## Ga3AlPAs3 in Pmm2, orthorhombic, +1.5% uniaxial strain along [010]
PBEsol+D3 results
energy relative to the unstrained cell: 1.862 meV/atom
uniaxial stress, positive in tension: 1.664 GPa

## CaAg2Ga4 in I4/mmm, tetragonal
hybrid DFT (HSE06) results
density of states within about 0.2 eV of the Fermi level: 0.408 states/eV per atom